LiNbO2 (P63/mmc) by r2SCAN meta-GGA => Raman shift of the strongest line 448 cm⁻¹, percent of the area under the Raman spectrum due to the strongest band 82, absolute Raman scattering efficiency of the strongest line 2500 ×10⁻⁹ per cm per sr, total Raman scattering efficiency 3100 ×10⁻⁹ per cm per sr, mean ε_∞ 8.26
Zn₃TeS₂ (Cc, monoclinic) by r2SCAN meta-GGA => Raman shift of the strongest line 165 cm⁻¹, percent of the area under the Raman spectrum due to the strongest band 31, absolute Raman scattering efficiency of the strongest line 190 ×10⁻⁹ per cm per sr, total Raman scattering efficiency 610 ×10⁻⁹ per cm per sr, mean ε_∞ 6.35
K₄Ru₂OCl₁₀ (I4/mmm, tetragonal) by r2SCAN+rVV10 and r2SCAN => Raman shift of the strongest line 294 cm⁻¹, percent of the area under the Raman spectrum due to the strongest band 29, absolute Raman scattering efficiency of the strongest line 3600 ×10⁻⁹ per cm per sr, total Raman scattering efficiency 12000 ×10⁻⁹ per cm per sr, mean ε_∞ 3.92
Ba2Cu2O5 (Pna21) by r2SCAN meta-GGA => Raman shift of the strongest line 638 cm⁻¹, percent of the area under the Raman spectrum due to the strongest band 37, absolute Raman scattering efficiency of the strongest line 2600 ×10⁻⁹ per cm per sr, total Raman scattering efficiency 6900 ×10⁻⁹ per cm per sr, mean ε_∞ 5.14
RbZn₂(BO₃)Cl₂ (R32, rhombohedral) by r2SCAN meta-GGA => Raman shift of the strongest line 93 cm⁻¹, percent of the area under the Raman spectrum due to the strongest band 61, absolute Raman scattering efficiency of the strongest line 53 ×10⁻⁹ per cm per sr, total Raman scattering efficiency 87 ×10⁻⁹ per cm per sr, mean ε_∞ 2.39
Cu3VTeS3 (R3m) by r2SCAN meta-GGA => Raman shift of the strongest line 415 cm⁻¹, percent of the area under the Raman spectrum due to the strongest band 19, absolute Raman scattering efficiency of the strongest line 2100 ×10⁻⁹ per cm per sr, total Raman scattering efficiency 11000 ×10⁻⁹ per cm per sr, mean ε_∞ 7.78
KHCO₃ (P2₁/c, monoclinic) by r2SCAN+rVV10 and r2SCAN => Raman shift of the strongest line 2738 cm⁻¹, percent of the area under the Raman spectrum due to the strongest band 30, absolute Raman scattering efficiency of the strongest line 60 ×10⁻⁹ per cm per sr, total Raman scattering efficiency 200 ×10⁻⁹ per cm per sr, mean ε_∞ 2.24
V₂WO₈ (Cm, monoclinic) by r2SCAN meta-GGA => Raman shift of the strongest line 131 cm⁻¹, percent of the area under the Raman spectrum due to the strongest band 44, absolute Raman scattering efficiency of the strongest line 3900 ×10⁻⁹ per cm per sr, total Raman scattering efficiency 9000 ×10⁻⁹ per cm per sr, mean ε_∞ 5.38
MgTa2O6 (P321) by r2SCAN meta-GGA => Raman shift of the strongest line 682 cm⁻¹, percent of the area under the Raman spectrum due to the strongest band 17, absolute Raman scattering efficiency of the strongest line 260 ×10⁻⁹ per cm per sr, total Raman scattering efficiency 1500 ×10⁻⁹ per cm per sr, mean ε_∞ 4.79
Mg₃HgS₄ (P-43m, cubic) by r2SCAN meta-GGA => Raman shift of the strongest line 56 cm⁻¹, percent of the area under the Raman spectrum due to the strongest band 65, absolute Raman scattering efficiency of the strongest line 1100 ×10⁻⁹ per cm per sr, total Raman scattering efficiency 1600 ×10⁻⁹ per cm per sr, mean ε_∞ 4.62
Rb₃BiO₃ (P2₁3, cubic) by r2SCAN meta-GGA => Raman shift of the strongest line 519 cm⁻¹, percent of the area under the Raman spectrum due to the strongest band 32, absolute Raman scattering efficiency of the strongest line 130 ×10⁻⁹ per cm per sr, total Raman scattering efficiency 400 ×10⁻⁹ per cm per sr, mean ε_∞ 3.07
Mg₂SnGeN₄ (Pmn2₁, orthorhombic) by r2SCAN meta-GGA => Raman shift of the strongest line 592 cm⁻¹, percent of the area under the Raman spectrum due to the strongest band 20, absolute Raman scattering efficiency of the strongest line 180 ×10⁻⁹ per cm per sr, total Raman scattering efficiency 910 ×10⁻⁹ per cm per sr, mean ε_∞ 5.12
BiB₂O₄F (P3₂, trigonal) by r2SCAN meta-GGA => Raman shift of the strongest line 170 cm⁻¹, percent of the area under the Raman spectrum due to the strongest band 22, absolute Raman scattering efficiency of the strongest line 120 ×10⁻⁹ per cm per sr, total Raman scattering efficiency 550 ×10⁻⁹ per cm per sr, mean ε_∞ 3.62
AsPS₃ (Ima2, orthorhombic) by r2SCAN+rVV10 and r2SCAN => Raman shift of the strongest line 483 cm⁻¹, percent of the area under the Raman spectrum due to the strongest band 18, absolute Raman scattering efficiency of the strongest line 1400 ×10⁻⁹ per cm per sr, total Raman scattering efficiency 7600 ×10⁻⁹ per cm per sr, mean ε_∞ 4.92
SeS (C2, monoclinic) by r2SCAN+rVV10 and r2SCAN => Raman shift of the strongest line 207 cm⁻¹, percent of the area under the Raman spectrum due to the strongest band 57, absolute Raman scattering efficiency of the strongest line 17000 ×10⁻⁹ per cm per sr, total Raman scattering efficiency 31000 ×10⁻⁹ per cm per sr, mean ε_∞ 6.38
Mg2Si2As3P (C2) by r2SCAN meta-GGA => Raman shift of the strongest line 150 cm⁻¹, percent of the area under the Raman spectrum due to the strongest band 19, absolute Raman scattering efficiency of the strongest line 370 ×10⁻⁹ per cm per sr, total Raman scattering efficiency 2000 ×10⁻⁹ per cm per sr, mean ε_∞ 8.46
perovskite SrCeO₃ by r2SCAN meta-GGA => Raman shift of the strongest line 316 cm⁻¹, percent of the area under the Raman spectrum due to the strongest band 20, absolute Raman scattering efficiency of the strongest line 180 ×10⁻⁹ per cm per sr, total Raman scattering efficiency 910 ×10⁻⁹ per cm per sr, mean ε_∞ 4.76
afwillite (Ca₃Si₂O₆(OH)₂·2H₂O) by r2SCAN meta-GGA => Raman shift of the strongest line 3309 cm⁻¹, percent of the area under the Raman spectrum due to the strongest band 11, absolute Raman scattering efficiency of the strongest line 21 ×10⁻⁹ per cm per sr, total Raman scattering efficiency 200 ×10⁻⁹ per cm per sr, mean ε_∞ 2.70
La₂CuSbS₅ (Ima2, orthorhombic) by r2SCAN meta-GGA => Raman shift of the strongest line 332 cm⁻¹, percent of the area under the Raman spectrum due to the strongest band 16, absolute Raman scattering efficiency of the strongest line 6000 ×10⁻⁹ per cm per sr, total Raman scattering efficiency 37000 ×10⁻⁹ per cm per sr, mean ε_∞ 9.72
Zn₂MoO₄(TeO₃) (P2₁, monoclinic) by r2SCAN meta-GGA => Raman shift of the strongest line 934 cm⁻¹, percent of the area under the Raman spectrum due to the strongest band 24, absolute Raman scattering efficiency of the strongest line 370 ×10⁻⁹ per cm per sr, total Raman scattering efficiency 1500 ×10⁻⁹ per cm per sr, mean ε_∞ 3.82
In₅P₃S₃ (Pmm2, orthorhombic) by r2SCAN+rVV10 and r2SCAN => Raman shift of the strongest line 98 cm⁻¹, percent of the area under the Raman spectrum due to the strongest band 43, absolute Raman scattering efficiency of the strongest line 2300 ×10⁻⁹ per cm per sr, total Raman scattering efficiency 5300 ×10⁻⁹ per cm per sr, mean ε_∞ 7.22
Tl₂MoO₄ (C2, monoclinic) by r2SCAN meta-GGA => Raman shift of the strongest line 896 cm⁻¹, percent of the area under the Raman spectrum due to the strongest band 35, absolute Raman scattering efficiency of the strongest line 520 ×10⁻⁹ per cm per sr, total Raman scattering efficiency 1500 ×10⁻⁹ per cm per sr, mean ε_∞ 4.26
K₆InTe₄Cl (P6₃mc, hexagonal) by r2SCAN+rVV10 and r2SCAN => Raman shift of the strongest line 139 cm⁻¹, percent of the area under the Raman spectrum due to the strongest band 32, absolute Raman scattering efficiency of the strongest line 260 ×10⁻⁹ per cm per sr, total Raman scattering efficiency 810 ×10⁻⁹ per cm per sr, mean ε_∞ 3.94
La3Ga5ZrO14 (P321) by r2SCAN meta-GGA => Raman shift of the strongest line 411 cm⁻¹, percent of the area under the Raman spectrum due to the strongest band 13, absolute Raman scattering efficiency of the strongest line 42 ×10⁻⁹ per cm per sr, total Raman scattering efficiency 330 ×10⁻⁹ per cm per sr, mean ε_∞ 3.86
BaPt (P6₃/mmc, hexagonal) by r2SCAN meta-GGA => Raman shift of the strongest line 89 cm⁻¹
Al2CO (Pna21) by r2SCAN meta-GGA => Raman shift of the strongest line 449 cm⁻¹, percent of the area under the Raman spectrum due to the strongest band 34, absolute Raman scattering efficiency of the strongest line 250 ×10⁻⁹ per cm per sr, total Raman scattering efficiency 740 ×10⁻⁹ per cm per sr, mean ε_∞ 4.92
BaSrMgAs₂ (Cmc2₁, orthorhombic) by r2SCAN+rVV10 and r2SCAN => Raman shift of the strongest line 265 cm⁻¹, percent of the area under the Raman spectrum due to the strongest band 13, absolute Raman scattering efficiency of the strongest line 360 ×10⁻⁹ per cm per sr, total Raman scattering efficiency 2800 ×10⁻⁹ per cm per sr, mean ε_∞ 7.75
BiTa₇O₁₉ (P-6c2, hexagonal) by r2SCAN meta-GGA => Raman shift of the strongest line 90 cm⁻¹, percent of the area under the Raman spectrum due to the strongest band 20, absolute Raman scattering efficiency of the strongest line 410 ×10⁻⁹ per cm per sr, total Raman scattering efficiency 2000 ×10⁻⁹ per cm per sr, mean ε_∞ 5.46
Ba₂GeTe₂F₂ (P-4m2, tetragonal) by r2SCAN+rVV10 and r2SCAN => Raman shift of the strongest line 92 cm⁻¹, percent of the area under the Raman spectrum due to the strongest band 54, absolute Raman scattering efficiency of the strongest line 6100 ×10⁻⁹ per cm per sr, total Raman scattering efficiency 11000 ×10⁻⁹ per cm per sr, mean ε_∞ 6.47
Mg₂GaVO₆ (R3, rhombohedral) by r2SCAN meta-GGA => Raman shift of the strongest line 120 cm⁻¹, percent of the area under the Raman spectrum due to the strongest band 27, absolute Raman scattering efficiency of the strongest line 1100 ×10⁻⁹ per cm per sr, total Raman scattering efficiency 4000 ×10⁻⁹ per cm per sr, mean ε_∞ 4.75
Pb4ZrTi3O12 (I4mm) by r2SCAN meta-GGA => Raman shift of the strongest line 77 cm⁻¹, percent of the area under the Raman spectrum due to the strongest band 13, absolute Raman scattering efficiency of the strongest line 620 ×10⁻⁹ per cm per sr, total Raman scattering efficiency 4600 ×10⁻⁹ per cm per sr, mean ε_∞ 5.93
ferroelectric LiNbO3 (R3c) by r2SCAN meta-GGA => Raman shift of the strongest line 629 cm⁻¹, percent of the area under the Raman spectrum due to the strongest band 21, absolute Raman scattering efficiency of the strongest line 1100 ×10⁻⁹ per cm per sr, total Raman scattering efficiency 5400 ×10⁻⁹ per cm per sr, mean ε_∞ 4.90; vs lab value: electronic permittivity 4.5 (single crystal, at 1060 nm, square of refractive index at 1.06 um)